Simulation summary

HgSn₂MgTe₄ (space group P2/m), neutral missing Hg atom (v_Hg), 32-atom cell / AM05 / density of states within about 0.4 eV of the Fermi level 0.294 states/eV per atom